Calculated properties

According to PBEsol on r2SCAN geometries, solute Bi atoms in trigonal ditungsten carbide (P-31m) (rich limits from the elemental reference phases or the onset of spontaneous vacancy formation, neglecting secondary compound phases) (remark: the same calculation in r2SCAN missed its lab check; this route is in doubt) has a Q (V_W mechanism, equilibrium, W-rich, from the most stable site) of 3.95 eV and an equilibrium activation energy for diffusion by the W vacancy mechanism, relative to its most stable site (C-rich limit) of 3.85 eV.